DFT results

With HSE06@PBE, we obtain for monoclinic HfSn$_{2}$S$_{5}$Se (Cm) a calculated smallest direct gap of 1.678 eV.

Experiment gives bulk Ga0.5In0.5As (alloy, F-43m) a band gap of 0.75 eV. Calculations on the (11-20) face of CuPt-ordered InGaAs$_{2}$ (d$_{slab}$ = 6.2 Å) with SCAN yield a calculated smallest direct gap of 0.855 eV.